Calculated properties

Mo15Rb3Se17 (P6_3/m, No. 176) by r²SCAN => formation energy -0.76 eV per atom
ScBeLa3S7 (11-21) (P6_3, No. 173) by r²SCAN => surface energy 0.64 J/m²
VAgF6 (C2/m, No. 12) by HSE => formation energy -2.45 eV per atom
BeTb32Po31 (Pm-3m, No. 221) by r2SCAN+rVV10 => formation energy -1.15 eV per atom
HfSi2O6 (110) (C2/c, No. 15) by r²SCAN => surface energy 1.02 J/m²
RhIn3 (P42/mnm) by r2SCAN+rVV10 => density 8.49 g/cm³, energy above competing phases -36 meV/atom, cohesive energy 3.83 eV/atom, states at Fermi level 0.19 per eV per atom
In3Y7N2 (Cmmm, No. 65) by r2SCAN+rVV10 => bulk modulus 80 GPa
Zr10Si3Sb3H (P-62m, No. 189), spin-paired calculation by r²SCAN => formation energy -0.78 eV per atom